Formula; Space group; System; Functional; Remark; Result
Al5Co; P-3m1; (10-10) surface, thickness t = 4.9 Å; r2SCAN meta-GGA; -; "electronic DOS in a window of about ±0.2 eV centered on the Fermi energy 0.524 states/eV per atom; largest on-site spin moment 1.272 μ_B"
MnSrSb2; P4/nmm; (1 0 1) surface, thickness t = 12.2 Å; HSE06 hybrid DFT; not the ground state; calculated E_gap 0.00 eV
Mn5Si3-type Zr5Si3; -; -; TASK; -; electronic DOS in a window of about ±0.4 eV centered on the Fermi energy 0.425 states/eV per atom
CuNi2Co; I4/mmm; (1 0 0) surface, thickness t = 7.0 Å; EAM (force field); -; surface energy per unit area 1.82 J m⁻²
PdU2S4; Fdd2; Cu-on-Pd substitution, 1 out of 4; PBEsol+SOC; doubtful: the moment doesn't fit the electron count, so bands are partly filled on this k-mesh; "total spin moment ms of the cell 14.29 μ_B; largest on-site spin moment 1.722 μ_B; largest orbital moment magnitude on any atom 2.166 μ_B"
cotunnite hafnium(IV) oxide; -; Fe-on-Hf substitution, 1 out of 8; SOGGA11; -; "total spin moment ms of the cell 4 μ_B; largest on-site spin moment 3.017 μ_B"
PbPd2Ce2; P4/mbm; (1 0 0) surface, thickness t = 3.9 Å; r2SCAN+SOC; doubtful: it includes the strain energy of another functional's geometry; surface energy per unit area 1.30 J m⁻²
SnGeS2Se2; P2_1/m; 2D sheet, 1-layer slab; rVV10; doubtful; ionization potential (IP) 6.32 eV